Cd2STe in R3m by DFT-HSE06 → theoretical band gap 0.8 eV
FNa2O2Rh in P-3m1 by DFT-HSE06 → energy of formation -1.8 eV per atom